Calculated properties

We ran transition-state theory on r2SCAN+rVV10 on a single Pt adatom at a close-packed step of Ir(100) (remark: this method missed its lab check on barriers) and found that its hop frequency per pathway on the terrace at 25 °C is 6.3e-06 s⁻¹, its hop frequency per pathway on the terrace at 100 °C is 0.021 s⁻¹, its hop frequency per pathway on the terrace at 250 °C is 210 s⁻¹ and its hop frequency per pathway on the terrace at 400 °C is 35000 s⁻¹.
When the aqueous conversion of [Cu(C5H10NO2S)(H2O)2] (distorted tetrahedral, singlet, ligand bound by 1 amine N and 1 thioether S) to [Cu(C5H10NO2S)(H2O)] (tetrahedral, singlet, ligand bound by 1 amine N, 1 carboxyl O and 1 thioether S) (balanced by liquid water; ligand, in any protonation state: L-methioninate) is calculated with PBE0-D3(BJ)/SMD//B3LYP-D4 with no outer waters (remark: not checked against measurements), the standard Gibbs energy change at 25 °C is -6.8 kJ/mol.
We ran r2SCAN+rVV10 on a parallel bilayer of MgI2 with its upper layer shifted 7/12 of the cell's long diagonal from AbC CaB stacking (sites lettered from the bottom, anions in capitals, AbC AbC is at 1/3) (remark: not checked against measurements) and found that its stacking energy relative to AbC AbC is 9.17 meV per unit cell and its perpendicular distance between facing atomic planes of neighbouring layers is 3.679 Å.
When an O vacancy with added 2 H near the interface of amorphous SiO2 on monolayer MoS2 (1.8 Å into the amorphous SiO2 from interface 1) is calculated with HISS (remark: one site in one model; one charge is only metastable; the passivant doesn't stay bonded at the defect; includes a wider rearrangement of the stack; an unsure charge correction; the same calculation in HSE06 missed its lab check), the trap level Et(+4/+2) measured from EV of the MoS2 monolayer is -0.29 eV and the trap level Et(+4/0) measured from EV of the MoS2 monolayer is -0.67 eV.